DFT results

a rutile cell of 16 TiO2 formula units with 2 Ti replaced with Al and 1 O atom removed (lowest arrangement found, (110) film clamped to the lattice of RuO2, space group Cm, the ideal rutile cell's axes a ≤ b) was studied in r²SCAN+rVV10 (remark: this method missed its lab check; the rutile cell can't hold a distortion that may lower it; for one orientation of the dopants; the cell is polar, so this may be a frozen ferroelectric's response; r2SCAN+rVV10 missed a lab check of how strain shifts anatase's soft mode; undoped rutile TiO2 comes out much too soft), where its soft phonon frequency for polarization along a equals 101 cm-1, its soft-mode frequency along the b axis equals 101 cm-1, its c-axis soft-mode frequency equals 103 cm-1, its Δε_soft/ε_ion along a equals 0.13, its soft-mode fraction of the ionic dielectric constant along b equals 0.13 and its ratio of the soft-mode dielectric strength to the ionic permittivity along c equals 0.20.
Within HSE06+rVV10 on r²SCAN+rVV10 geometries, one Ni atom on free-standing graphene with a six-atom hole (one ring) (remark: the same calculation in r2SCAN+rVV10 missed its lab check) is found to have a binding energy at the global-minimum site with respect to the free atom, positive if bound of 5.53 eV and an energy at the most stable site relative to an adatom on the pristine sheet of -4.96 eV.
Within r2SCAN, an In atom (with a share of the trapped electrons; neighbours O at 2.12, 2.14, 2.30 and 2.37 Å; nearest metal In at 2.87 Å; 1.69 Å from the defect) at an O vacancy holding one H (charge -1; as H on metal; the missing O was bonded to 2 In and 2 Zn; nearest metals In at 1.3 Å, In at 1.7 Å, In at 2.8 Å, Zn at 3.8 Å and Ga at 3.8 Å) in amorphous In-Ga-Zn oxide (In:Ga:Zn = 3:1:2) (remark: not checked against measurements; a learned potential made the glass; metals trap two of the electrons, and in HSE06 such forms are almost never as stable as charge +1; without the cell's charged background, about 0.2 eV higher per unit of positive charge; with the core hole its sign may differ) is found to have an initial-state In 1s binding energy relative to the average for indium in the defect-free film of 0.20 eV and an In 1s binding energy shift in the initial-state approximation, relative to the same atom without the defect of 0.45 eV.
the gas-phase fragmentation of the loose ion–neutral complex CF3CH2OCF2CHF2⁻ to F⁻ + CHF2CFOCH2CF3 (parent molecule: 1,1,2,2-tetrafluoroethyl 2,2,2-trifluoroethyl ether) was studied in ωB97M-V//ωB97X-D3(BJ) (remark: not checked against measurements), where its 0 K dissociation energy equals 2.74 eV.
Within a collision-limit estimate on PBE0-D3(BJ), the gas-phase reaction ReO3Me → ReO2Me + O (remark: not checked against measurements; a ground state's spin is unsure) is found to have a log10(k∞,max/s⁻¹) at 200 °C of -51.8, a log10(k∞,max/s⁻¹) at 300 °C of -39.6 and a log10(k∞,max/s⁻¹) at 400 °C of -31.0.
the reaction Hf(Cp)* → Hf* + (Cp)* on Hf/N-terminated HfN(100) was studied in rev-vdW-DF2 (remark: this method puts whole depositions too far uphill; the program warned about an electronic state), where its reaction energy for separately adsorbed reactants and products equals 1.09 eV.
the surface obtained by adsorbing 7.5 HF per nm² on bare a-HfO2 (1.20 nm² cell) was studied in RPBE//r²SCAN+rVV10 (remark: a rebuilt layer, which a real surface needn't reach; one patch of a glass that a learned potential made), where its modification-induced vacuum level shift, measured against the potential deep inside the slab equals 0.40 eV.
Within rev-vdW-DF2, NiCl2 adsorbed on NiSi(111) exposing both Ni and Si atoms is found to have a ΔZPE of adsorption of 0.03 eV, a Bader net charge Q_ads of -1.10 e, a work function shift on adsorption at 1 adsorbate per 1.16 nm² of 0.22 eV and an ω_max of the adsorbate (harmonic) of 297 cm-1.
Within rev-vdW-DF2, the reaction RuCp(CO)2* → RuCp(CO)* + CO* on Ru(10-15) (remark: this method missed its lab check) is found to have a reaction barrier measured from the adsorbed reactant of 0.08 eV.
perovskite SrTiO3:Hf (4 Hf_Ti per 8 f.u.) (one quasi-random cell, stress-free, space group Cc, pseudocubic axes a ≤ b ≤ c) was studied in PBEsol on r²SCAN+rVV10 geometries (remark: not checked against measurements), where its mean Sr Born charge Z* parallel to a equals 2.48 e, its average Born dynamical charge of Sr along b equals 2.56 e, its mean Sr Born charge Z* parallel to the c axis equals 2.56 e, its mean Ti Born charge Z* parallel to a equals 6.38 e, its average Born dynamical charge of Ti along b equals 6.10 e and its mean Ti Born charge Z* parallel to the c axis equals 6.10 e.
An In atom (bonded to 5 O at 2.00 to 2.22 Å) in amorphous 2:2:1 indium-gallium-zinc oxide (defect-free, quenched sample 1) was studied in HSE06 on r²SCAN geometries (remark: such values missed their lab check, which had only other elements; a learned potential made the glass), where its ¹¹⁵In NQCC (C_Q) equals 235 MHz.
Within RPBE//rev-vdW-DF2, HCO(ads) → CH(ads) + O(ads) on Si-terminated CoSi2(111) (remark: not checked against measurements) is found to have a reaction energy for separately adsorbed reactants and products of 0.50 eV.
Within r²SCAN-D4//ωB97X-D3(BJ), the gas-phase dissociative electron attachment e⁻ + pyridazine → C4H3N2⁻ (SMILES [c]1ccnnc1) + H (remark: not checked against measurements) is found to have a reaction threshold energy from thermochemistry at 0 K of 2.92 eV.
a single Ru adatom on the Co(0001) surface whose outermost layer is one-quarter Ga was studied in r²SCAN+rVV10 (remark: this method missed its lab check on metal adatoms; the added element's arrangement is assumed), where its energy of adsorption from the free atom (negative for stable adsorption) equals -4.587 eV.
The recoil ejection of OH from the surface of α-cristobalite SiO2(101) with 4.9 single silanols per nm² (kick along the outward normal to the group OH as a whole, which has 1 O-Si bond to the surface and whose O lies 0.18 Å below the highest atom, 1.63 nm² cell at 0 K) was studied in r²SCAN+rVV10 on r²SCAN geometries (remark: not checked against measurements), where its energy required to fully detach neutral OH without re-optimisation of either fragment equals 6.22 eV.
Within HSE06-D3(BJ)//r²SCAN+rVV10, the reaction AsH3(g) → AsH2* + H* (dissociative adsorption; AsH2 goes to the Ga atom and H to the Ge atom) at the two atoms of one dimer (bare Ge and bare Ga) on clean Ge(001) 2×1 (2.56 nm² cell) (remark: not checked against measurements) is found to have an energy change on going from the separated reactants to the product of -1.35 eV.
As_Si at the coincidence interface of B20 CoSi(001) with O-terminated α-quartz SiO2(0001) (one solute atom per 1.54 nm², matched at 8:7 surface cells, rotated by 0°, SiO2 strained by 2.9% and 1.8%) was studied in r2SCAN (remark: not checked against measurements; an idealized interface, with no sites tried inside the SiO2; the partner has distorted; the host has moments that may be an artifact; the interface was relaxed in a higher electronic state), where its lowest segregation energy, referenced to a substitutional site in bulk CoSi (negative values favour segregation) equals -1.44 eV.
Within r²SCAN+rVV10, the polar Pca2₁ phase of HfO2 with 3.12 cat.% Ba and compensating vacancies on 1.56% of O sites ((111) film at -2% biaxial strain, one quasi-random Hf31BaO63 cell, uniform polarization reversal through the tetragonal structure) (remark: this method missed its lab check; the tetragonal structure is no minimum here, so the path may pass by others; real films switch at far lower fields) is found to have a forward intrinsic coercive field (maximum-slope estimate from the switching path) of 19.2 MV/cm and an intrinsic coercive field from the maximum slope of the switching path, backward of 10.0 MV/cm.
TaCl5 adsorbed on amorphous InGaZnO4 with 6.9 OH per nm² (coverage 0.86 per nm², reacted: split into TaCl4 (on In and O) and Cl (on Ga), 1 Ta-Cl bond opened) was studied in RPBE-D3//r²SCAN+rVV10 (remark: not checked against measurements; one small patch, and a learned potential made the glass; the surface is metastable, as it has a lower form; other products may be lower), where its reactive adsorption energy E_ads vs. gas-phase adsorbate (more negative = stronger binding) equals -2.58 eV.
the gas-phase dissociative electron attachment e⁻ + GeCl3(NEt2) → GeCl2(NEt2) + Cl⁻ was studied in B2GP-PLYP-D3(BJ)//ωB97X-D3(BJ) (remark: not checked against measurements), where its reaction threshold energy from thermochemistry at 0 K equals 0.23 eV.
Bis(tert-butylimido)bis(dimethylamido)molybdenum adsorbed on amorphous WO3 with an OH density of 4.1 nm⁻², as a model of native W oxide (1.46 nm² cell) was studied in optB88-vdW//r²SCAN+rVV10 (remark: not checked against measurements; one patch of a glass that a learned potential made), where its ΔE_ads for the molecularly adsorbed state (negative = stable) equals -1.69 eV.
an isolated Y⁰–Xe⁰ atom pair (lowest electronic state found, spin-unrestricted) was studied in scalar-relativistic ωB97M-V (remark: unlike r2SCAN's), where its N_α − N_β at R = 1.5 Å equals 1.
Within PBE0-D3(BJ)//ωB97X-D3(BJ), the dissociative attachment process e + GaH3(PH3) → H⁻ + GaH2(PH3) in the gas phase (remark: not checked against measurements) is found to have a reaction threshold energy from thermochemistry at 0 K of 2.69 eV.
perovskite BaTiO3 ((001) film at +2% biaxial strain, space group Amm2, pseudocubic axes a ≤ b, single domain at 0 K and fixed strain) was studied in LDA (remark: the same calculation in r2SCAN+rVV10 missed its lab check; the cell is polar, so this may be a frozen ferroelectric's response), where its out-of-plane differential permittivity averaged over fields from −1 to +1 MV/cm equals 97.4, its out-of-plane induced polarization at 1 MV/cm equals 8.53 μC/cm2 and its out-of-plane W_st at 1 MV/cm equals 4.05 J/cm³.
Within r²SCAN on HSE06 geometries, nitrogen substituting for oxygen paired with an oxygen monovacancy in wurtzite zinc(II) oxide (P6_3mc, #186) (charge 0, spin 1/2, about Cs symmetry, nucleus: O with 4 Zn at 1.95 to 1.99 Å, 1.95 Å from the atom with the most spin, mean of 2 alike) (remark: this charge is never the stable one) is found to have a ¹⁷O nuclear quadrupole coupling e²Qq/h of -0.74 MHz and a net spin within the atom's Voronoi cell of 0.029 electrons.
the aqueous reaction with reactants Br2 and InCl2(PH2)(H2O) and products PH2Br and InBrCl2(H2O) (undissociated molecules at 1 mol/L in pure water, no explicit solvent) was studied in r²SCAN-D4/SMD//B3LYP-D4 (remark: checked against only a few measurements), where its reaction free energy at 25 °C equals -175.8 kJ mol⁻¹.
Within r²SCAN+rVV10//rev-vdW-DF2, Al(CH2CHCH2)I2 adsorbed on CoAl(110) exposing both Al and Co atoms (remark: the same calculation in rev-vdW-DF2 missed its lab check on binding energies; an adsorbate has partly split; close to its periodic image, so may depend on the cell's size; some starts fell apart, so it may be short-lived; the slab's lower magnetic state isn't used) is found to have a ΔG_ads (harmonic approximation, 200 °C, 10 Pa) of -2.59 eV, a ΔG_ads (harmonic approximation, 300 °C, 10 Pa) of -2.27 eV and a ΔG_ads (harmonic approximation, 400 °C, 10 Pa) of -1.95 eV.
Within PBEsol, one adsorbed W atom on the bare (10-10) surface of AlN (remark: the same calculation in r2SCAN+rVV10 missed its lab check on metal adatoms) is found to have an energy of adsorption from the free atom (negative for stable adsorption) of -3.961 eV.
the gas-phase ion-pair formation e⁻ + AlMe2(Me-amd) → AlMe2⁺ + Me-amd⁻ + e⁻ (Me-amd: N,N'-dimethylacetamidinato) was studied in r²SCAN-D4//ωB97X-D3(BJ) (remark: not checked against measurements), where its reaction threshold energy from thermochemistry at 0 K equals 9.57 eV.
the reaction SiHF* → SiH* + F* on Si-terminated IrSi(011) (axes b < a < c) was studied in rev-vdW-DF2 (remark: this method missed its lab check), where its reaction barrier measured from the adsorbed reactant equals 0.39 eV.
A surface O atom (bonded to 3 La, and to Si of the adsorbate; 0.5 Å above the adsorbate-free surface's top heavy atom) beside the adsorbed product of the step SiMe3(NMe2) → SiMe3* + NMe2* on bare (0001)-oriented slab of hexagonal La2O3 (coverage 0.83 per nm²) was studied in HSE06 ΔSCF on r²SCAN+rVV10 geometries (remark: its lab check passed, but had no case like this; the product may have lower forms; a little less sure, as it converged slowly), where its O 1s core-electron binding energy (CEBE) from the adsorbate-free substrate's vacuum level on a scale anchored to one measured line equals 535.18 eV.
The reaction O-H* + Ru(tmm)(CO)3 → O-Ru(CO)3(tmm·H)* (Ru(tmm)(CO)3 = tricarbonyl(trimethylenemethane)ruthenium) at a full inhibitor layer of butanal (bound by butanal + H* → C4H9O*; 3.0 per nm²), less one molecule per cell, on hydroxylated monoclinic ZrO2(-111), with 4.5 bridging OH per nm² (1.33 nm² cell) was studied in ωB97M-V//r²SCAN+rVV10 (remark: not checked against measurements; from a constrained structure, not a true saddle; the true top may be higher), where its apparent barrier (transition state vs. separated reactants) equals 0.29 eV, its activation barrier relative to the adsorbed state equals 1.36 eV and its transition-state energy difference between the inhibited and uninhibited surfaces (inhibited − uninhibited, each at its best site) equals -0.16 eV.